r²SCAN shifted to the HSE06 gap predicts that RbTa3O6(SeO3)2 (space group P-3m1, #164) has a direct-transition absorption onset at α = 1 × 10⁴ cm⁻¹ of 4.61 eV, a calculated E_onset − E_g of 0.43 eV, a direct-transition absorption onset at α = 10 × 10⁴ cm⁻¹ of 4.85 eV, a direct optical absorption coefficient α at λ = 589 nm of 0.00 per μm and a maximum theoretical PV efficiency for a 0.5-micrometer-thick absorber (direct absorption only) of 0.0 %.
r²SCAN shifted to the HSE06 gap gives SrAu2(SO4)4 (space group C2/m, #12) a direct-transition absorption onset at α = 1 × 10⁴ cm⁻¹ of 3.83 eV, a calculated E_onset − E_g of 0.23 eV, a direct-transition absorption onset at α = 10 × 10⁴ cm⁻¹ of 4.10 eV, a direct optical absorption coefficient α at λ = 589 nm of 0.00 per μm and a maximum theoretical PV efficiency for a 0.5-micrometer-thick absorber (direct absorption only) of 0.3 %.
r²SCAN shifted to the HSE06 gap predicts that EuSnF7 (space group P21) has a direct-transition absorption onset at α = 1 × 10⁴ cm⁻¹ of 5.05 eV, a calculated E_onset − E_g of 0.01 eV, a direct-transition absorption onset at α = 10 × 10⁴ cm⁻¹ of 10.75 eV, a direct optical absorption coefficient α at λ = 589 nm of 0.00 per μm and a maximum theoretical PV efficiency for a 0.5-micrometer-thick absorber (direct absorption only) of 0.0 %.
r²SCAN shifted to the HSE06 gap gives sodium zinc phosphate (space group I-4, #82) a direct-transition absorption onset at α = 1 × 10⁴ cm⁻¹ of 6.64 eV, a calculated E_onset − E_g of 0.64 eV, a direct-transition absorption onset at α = 10 × 10⁴ cm⁻¹ of 7.43 eV, a direct optical absorption coefficient α at λ = 589 nm of 0.00 per μm and a maximum theoretical PV efficiency for a 0.5-micrometer-thick absorber (direct absorption only) of 0.0 %.
r²SCAN+rVV10 shifted to the HSE06 gap gives CsKPaCl6 (space group P-31c, #163) a direct-transition absorption onset at α = 1 × 10⁴ cm⁻¹ of 4.80 eV, a calculated E_onset − E_g of 1.36 eV, a direct-transition absorption onset at α = 10 × 10⁴ cm⁻¹ of 5.03 eV, a direct optical absorption coefficient α at λ = 589 nm of 0.00 per μm and a maximum theoretical PV efficiency for a 0.5-micrometer-thick absorber (direct absorption only) of 0.1 %.
r²SCAN+rVV10 shifted to the HSE06 gap gives C10H10ClNO (space group P21) a direct-transition absorption onset at α = 1 × 10⁴ cm⁻¹ of 2.97 eV, a calculated E_onset − E_g of 0.09 eV, a direct-transition absorption onset at α = 10 × 10⁴ cm⁻¹ of 3.12 eV, a direct optical absorption coefficient α at λ = 589 nm of 0.00 per μm and a maximum theoretical PV efficiency for a 0.5-micrometer-thick absorber (direct absorption only) of 4.1 %.
r²SCAN+U shifted to the HSE06 gap predicts that Na5V3F14 (space group Cccm, #66) has a direct-transition absorption onset at α = 1 × 10⁴ cm⁻¹ of 3.86 eV, a calculated E_onset − E_g of 0.26 eV, a direct-transition absorption onset at α = 10 × 10⁴ cm⁻¹ of 3.90 eV, a direct optical absorption coefficient α at λ = 589 nm of 0.00 per μm and a maximum theoretical PV efficiency for a 0.5-micrometer-thick absorber (direct absorption only) of 0.1 %.
r²SCAN shifted to the HSE06 gap gives Na2Ti(PO4)2 (space group P-3, #147) a direct-transition absorption onset at α = 1 × 10⁴ cm⁻¹ of 4.72 eV, a calculated E_onset − E_g of 0.07 eV, a direct-transition absorption onset at α = 10 × 10⁴ cm⁻¹ of 4.75 eV, a direct optical absorption coefficient α at λ = 589 nm of 0.00 per μm and a maximum theoretical PV efficiency for a 0.5-micrometer-thick absorber (direct absorption only) of 0.0 %.
r²SCAN+rVV10 shifted to the HSE06 gap predicts that C20H15NO3 (space group P-1) has a direct-transition absorption onset at α = 1 × 10⁴ cm⁻¹ of 2.80 eV, a calculated E_onset − E_g of 0.06 eV, a direct-transition absorption onset at α = 10 × 10⁴ cm⁻¹ of 2.83 eV, a direct optical absorption coefficient α at λ = 589 nm of 0.00 per μm and a maximum theoretical PV efficiency for a 0.5-micrometer-thick absorber (direct absorption only) of 6.6 %.
r²SCAN shifted to the HSE06 gap predicts that RaMgCr2O8 (space group P-3m1, #164) has a direct-transition absorption onset at α = 1 × 10⁴ cm⁻¹ of 4.16 eV, a calculated E_onset − E_g of 0.15 eV, a direct-transition absorption onset at α = 10 × 10⁴ cm⁻¹ of 4.29 eV, a direct optical absorption coefficient α at λ = 589 nm of 0.00 per μm and a maximum theoretical PV efficiency for a 0.5-micrometer-thick absorber (direct absorption only) of 0.0 %.
r²SCAN+U shifted to the HSE06 gap gives ZnMnCr2F8 (space group C2/m, #12) a direct-transition absorption onset at α = 1 × 10⁴ cm⁻¹ of 3.57 eV, a calculated E_onset − E_g of 0.32 eV, a direct-transition absorption onset at α = 10 × 10⁴ cm⁻¹ of 8.02 eV, a direct optical absorption coefficient α at λ = 589 nm of 0.00 per μm and a maximum theoretical PV efficiency for a 0.5-micrometer-thick absorber (direct absorption only) of 1.0 %.
r²SCAN shifted to the HSE06 gap predicts that ZnThN2 (space group R-3m, #166) has a direct-transition absorption onset at α = 1 × 10⁴ cm⁻¹ of 3.26 eV, a calculated E_onset − E_g of 0.18 eV, a direct-transition absorption onset at α = 10 × 10⁴ cm⁻¹ of 3.38 eV, a direct optical absorption coefficient α at λ = 589 nm of 0.00 per μm and a maximum theoretical PV efficiency for a 0.5-micrometer-thick absorber (direct absorption only) of 2.4 %.
r²SCAN shifted to the HSE06 gap with spin–orbit coupling gives Fr2KI3 (space group P-3m1, #164) a direct-transition absorption onset at α = 1 × 10⁴ cm⁻¹ of 4.31 eV, a calculated E_onset − E_g of 0.04 eV, a direct-transition absorption onset at α = 10 × 10⁴ cm⁻¹ of 5.15 eV, a direct optical absorption coefficient α at λ = 589 nm of 0.00 per μm and a maximum theoretical PV efficiency for a 0.5-micrometer-thick absorber (direct absorption only) of 0.0 %.
r²SCAN shifted to the HSE06 gap predicts that ErVO4 (space group I41/a) (remark: 4f levels left out) has a direct-transition absorption onset at α = 1 × 10⁴ cm⁻¹ of 4.44 eV, a calculated E_onset − E_g of 0.17 eV, a direct-transition absorption onset at α = 10 × 10⁴ cm⁻¹ of 4.75 eV, a direct optical absorption coefficient α at λ = 589 nm of 0.00 per μm and a maximum theoretical PV efficiency for a 0.5-micrometer-thick absorber (direct absorption only) of 0.0 %.
r²SCAN shifted to the HSE06 gap predicts that Cs4CdF6 (space group R-3c, #167) has a direct-transition absorption onset at α = 1 × 10⁴ cm⁻¹ of 7.16 eV, a calculated E_onset − E_g of 0.43 eV, a direct-transition absorption onset at α = 10 × 10⁴ cm⁻¹ of 7.98 eV, a direct optical absorption coefficient α at λ = 589 nm of 0.00 per μm and a maximum theoretical PV efficiency for a 0.5-micrometer-thick absorber (direct absorption only) of 0.0 %.
r²SCAN shifted to the HSE06 gap predicts that Na2AgF4 (space group P21/c, #14) has a direct-transition absorption onset at α = 1 × 10⁴ cm⁻¹ of 3.13 eV, a calculated E_onset − E_g of 0.07 eV, a direct-transition absorption onset at α = 10 × 10⁴ cm⁻¹ of 5.19 eV, a direct optical absorption coefficient α at λ = 589 nm of 0.00 per μm and a maximum theoretical PV efficiency for a 0.5-micrometer-thick absorber (direct absorption only) of 0.5 %.
r²SCAN shifted to the HSE06 gap gives CsSb(PO4)2 (space group P-3, #147) a direct-transition absorption onset at α = 1 × 10⁴ cm⁻¹ of 5.56 eV, a calculated E_onset − E_g of 0.32 eV, a direct-transition absorption onset at α = 10 × 10⁴ cm⁻¹ of 5.87 eV, a direct optical absorption coefficient α at λ = 589 nm of 0.00 per μm and a maximum theoretical PV efficiency for a 0.5-micrometer-thick absorber (direct absorption only) of 0.0 %.
r²SCAN+U shifted to the HSE06 gap predicts that BiFe(SeO3)3 (space group P212121, #19) has a direct-transition absorption onset at α = 1 × 10⁴ cm⁻¹ of 3.64 eV, a calculated E_onset − E_g of 0.06 eV, a direct-transition absorption onset at α = 10 × 10⁴ cm⁻¹ of 3.80 eV, a direct optical absorption coefficient α at λ = 589 nm of 0.00 per μm and a maximum theoretical PV efficiency for a 0.5-micrometer-thick absorber (direct absorption only) of 0.7 %.
r²SCAN+rVV10 shifted to the HSE06 gap predicts that Lu(OH)2Cl (space group P21/m) has a direct-transition absorption onset at α = 1 × 10⁴ cm⁻¹ of 6.97 eV, a calculated E_onset − E_g of 0.59 eV, a direct-transition absorption onset at α = 10 × 10⁴ cm⁻¹ of 7.37 eV, a direct optical absorption coefficient α at λ = 589 nm of 0.00 per μm and a maximum theoretical PV efficiency for a 0.5-micrometer-thick absorber (direct absorption only) of 0.0 %.
r²SCAN+rVV10 shifted to the HSE06 gap predicts that RbTl2BiBr6 (space group R3, #146) has a direct-transition absorption onset at α = 1 × 10⁴ cm⁻¹ of 3.96 eV, a calculated E_onset − E_g of 0.02 eV, a direct-transition absorption onset at α = 10 × 10⁴ cm⁻¹ of 4.25 eV, a direct optical absorption coefficient α at λ = 589 nm of 0.00 per μm and a maximum theoretical PV efficiency for a 0.5-micrometer-thick absorber (direct absorption only) of 0.0 %.
r²SCAN+rVV10 shifted to the HSE06 gap gives Rb2(N3)I (space group P4/mbm, #127) a direct-transition absorption onset at α = 1 × 10⁴ cm⁻¹ of 5.62 eV, a calculated E_onset − E_g of 0.31 eV, a direct-transition absorption onset at α = 10 × 10⁴ cm⁻¹ of 5.88 eV, a direct optical absorption coefficient α at λ = 589 nm of 0.00 per μm and a maximum theoretical PV efficiency for a 0.5-micrometer-thick absorber (direct absorption only) of 0.0 %.
r²SCAN+rVV10 shifted to the HSE06 gap gives Rb2Mg2S3 (space group C2/m, #12) a direct-transition absorption onset at α = 1 × 10⁴ cm⁻¹ of 4.18 eV, a calculated E_onset − E_g of 0.80 eV, a direct-transition absorption onset at α = 10 × 10⁴ cm⁻¹ of 4.84 eV, a direct optical absorption coefficient α at λ = 589 nm of 0.00 per μm and a maximum theoretical PV efficiency for a 0.5-micrometer-thick absorber (direct absorption only) of 0.5 %.
r²SCAN+rVV10 shifted to the HSE06 gap gives C15H12AgF3N4O3S (space group P-1, #2) a direct-transition absorption onset at α = 1 × 10⁴ cm⁻¹ of 4.01 eV, a calculated E_onset − E_g of 0.04 eV, a direct-transition absorption onset at α = 10 × 10⁴ cm⁻¹ of 4.04 eV, a direct optical absorption coefficient α at λ = 589 nm of 0.00 per μm and a maximum theoretical PV efficiency for a 0.5-micrometer-thick absorber (direct absorption only) of 0.0 %.
r²SCAN+U+rVV10 shifted to the HSE06 gap gives Li2SnVBr6 (space group R3, #146) a direct-transition absorption onset at α = 1 × 10⁴ cm⁻¹ of 3.63 eV, a calculated E_onset − E_g of 0.11 eV, a direct-transition absorption onset at α = 10 × 10⁴ cm⁻¹ of 3.79 eV, a direct optical absorption coefficient α at λ = 589 nm of 0.00 per μm and a maximum theoretical PV efficiency for a 0.5-micrometer-thick absorber (direct absorption only) of 0.8 %.